Simulation summary

tetragonal silver indium selenide, (1 1 0)-oriented surface, 10.7 Å thick | SCAN | electron affinity: 4.6 eV
rhombohedral potassium hexafluoroosmate(V) (KOsF₆) (R3̄, #148), (112̄0)-oriented surface, 11.3 Å thick | optPBE-vdW | computed energy band gap: 1.0 eV
CrMoCN (P-3m1), (11-20) surface, 5.5 Å film | r²SCAN+rVV10 (remark: doubtful: differences from other cells or methods may come from unequal k-meshes, smearings or other settings) | largest local spin magnetic moment μ_spin: 2.009 Bohr magnetons
Mo3VTe8 (P-6m2), Sb substituting for Te (site 3 of 4), 1 in 24 | DFT (LDA) (remark: doubtful: it includes the strain energy of another functional's geometry) | substitutional energy: 1.0 eV
tungsten monoboride (WB), (100)-oriented slab, with a thickness of about 10 Å | SG4 | WF: 4.7 eV
orthorhombic Hf₂ZrIn₃ (Cmmm, #65) | hybrid DFT (HSE06) (remark: doubtful: it includes the strain energy of another functional's geometry) | formation energy from the elements: -0.3 eV/atom
monoclinic Zn₈S₆TeSe (Pm, #6) | DFT (LDA) (remark: doubtful: it includes the strain energy of another functional's geometry) | E_mix (ref. Zn₄S₃Te and Zn₄S₃Se, both R3m): 1.328 meV atom⁻¹
monoclinic Sc₃As₂Se (C2/c, #15) | hybrid DFT (HSE06) | computed energy band gap: 0.0 eV
tetragonal TiRh₄Al₃ (P4/mmm, #123), neutral V_Al center (site 3 of 3), supercell size: 32 atoms | SOGGA | DOS within ~0.4 eV of EF: 0.384 states/eV per atom
monoclinic Ag₂MnF₆ (C2/m, #12) | DFT (r2SCAN) | computed max. energy gap near EF: 1.742 eV | computed E_gap (HOMO-LUMO): 1.742 eV
Y2PdCuAl4 (Amm2) | hybrid DFT (HSE06) | DOS within ~0.2 eV of EF: 0.223 states/eV per atom
CoPt₂O₆, (101̄0)-oriented slab, ca. 13 Å thick, in the ordered crystal's own setting, outermost O sites occupied by S | hybrid DFT (HSE06) | WF: 6.2 eV